Calculated properties

Formula, Case, Method, Remark, Ionization potential [eV]
S3SbSc, 2D form, PBEsol+SOC, doubtful, 5.48